We ran r²SCAN+rVV10 shifted to the HSE06 gap on PbS2 in Pa-3 and found that its α at 589 nm (direct transitions only) is 13 per μm and its maximum theoretical PV efficiency for a 0.5-micrometer-thick absorber (direct absorption only) is 18.6 %.
We ran r²SCAN shifted to the HSE06 gap on Sr2CaIrO6 in Fm-3m, No. 225 and found that its α at 589 nm (direct transitions only) is 0.61 per μm and its maximum theoretical PV efficiency for a 0.5-micrometer-thick absorber (direct absorption only) is 14.0 %.